Within SevenNet-0 (machine-learned potential), Nb₂CSb MAX phase is found to have a lowest optical phonon at the zone centre (negative if imaginary) of 41.60 cm⁻¹. Within DFT-PBEsol, intermetallic Ti₂ZnGa₃ (R3̄m, #166) is found to have a lowest optical phonon at the zone centre (negative if imaginary) of 45.78 cm⁻¹, a resistivity from phonons at 300 K (in the basal plane) of 31.89 μΩ cm, a resistivity from phonons at 300 K (along c) of 35.74 μΩ cm, an electron-phonon coupling constant λ of 0.158 and an electrons' mean free path at 300 K of 6.364 nm.